Compound; Method; Remark; Work of separation [J/m²]
cubic TiRu(110)/cubic Ge(100) junction; r2SCAN+rVV10; this method failed a lab check: work of separation; 2.88